First-principles data

## monoclinic Y2ScInN4 in C2/m, neutral vacant yttrium site (site 2 of 2), calculated in a cell of 32 atoms
AM05 results
remark: doubtful: the moment doesn't fit the electron count, so bands are partly filled on this k-mesh
calculated widest band gap in the vicinity of the Fermi level: 1.059 eV
calculated occupied-unoccupied gap: 0.000 eV

## tetragonal Cs2GaH4Cl in P4/mmm
vdW-DF3-opt1 results
volume: 25.7 Å³ per atom

## monoclinic Mg3Rh2Zn4(100) surface in C2/m, thickness t = 8.3 Å
r2SCAN meta-GGA results
work function Φ: 3.78 eV

## monoclinic InGa3Al6As6Sb4 in C2
HSE06 hybrid DFT results
ΔH_f: -0.39 eV atom⁻¹

## orthorhombic CoPdNi10 in Imm2, neutral vacant nickel site (site 4 of 7), calculated in a cell of 36 atoms
r2SCAN meta-GGA results
average outward displacement of the defect's nearest neighbors: -0.034 Å
largest displacement magnitude among host-lattice atoms: 0.056 Å

## Ca2Pd6Ge3 in P31m, neutral Pd-on-Ge antisite, 33-atom cell, from the pure elements
HSE06 hybrid DFT results
remark: doubtful: it includes the strain energy of another functional's geometry
formation energy: 1.24 eV

## tetragonal HfNi2Si2 in P4/nmm, substitutional zirconium impurity at the hafnium site, 1 of 8 replaced
DFT (PBEsol) results
near-Fermi-level density of states (DOS, window half-width ≈ 0.4 eV): 0.459 states/eV per atom

## InGa5Al4P6Sb4 in Cm
r2SCAN meta-GGA results
volume: 24.2 Å³ per atom